Computed values

GGA-PBEsol gives MgCd2ZnTe4 (Pmm2) a minimum optical phonon frequency ω_min at the Γ point (imaginary modes negative) of 35.72 cm-1.

r2SCAN+rVV10 predicts that Fe6SiC2F6 (P-31m, #162) has an average volume per atom of 11.4 Å3/atom.

r2SCAN+rVV10 gives NbMoGa6 (P4/mmm, #123) a formation energy of -0.24 eV/atom.

MACE-MPA-0 (machine-learned potential) predicts that Mg2Hg2ZnTe5 (I-4m2, #119) (remark: without LO-TO splitting) has a highest-frequency Γ mode without LO–TO splitting of 248 cm-1.

rSCAN predicts that RhPtAl2 (Fm-3m, #225) has an average volume per atom of 13.8 Å3/atom.

HSE06 hybrid DFT gives zinc telluride (R3m, #160) a bulk modulus of 47 GPa. Measurements on ZnTe (F-43m) find a bulk modulus of 52 GPa.

GW (G₀W₀@PBE) gives C22H8S6 (P-1, #2) a computed E_gap of 1.98 eV.

GAM predicts that Tl2GeClBr3 (Immm, #71) (remark: without LO-TO splitting) has a highest-frequency Γ mode without LO–TO splitting of 107 cm-1.

GGA-PBEsol gives Ba2BiCl (R-3m, #166) a Debye temperature from elastic constants of 144.9 K.

HSEsol+SOC predicts that PbSnZnTe3 (I4mm, #107) has a density of states within about 0.2 eV of the Fermi energy of 0.108 states/eV per atom.

r2SCAN meta-GGA gives LaCuO3 (R-3c) (+1% biaxial strain in the (0001) plane, other dimensions held) an average distance from each atom to its closest neighbor of 2.067 Å, a shortest bond length from La to its first coordination sphere of 2.475 Å and a first-shell La bond distance (max.) of 2.734 Å.

r2SCAN+rVV10 gives Nb3WSeTe7 (R3m, #160) an average volume per atom of 26.1 Å3/atom.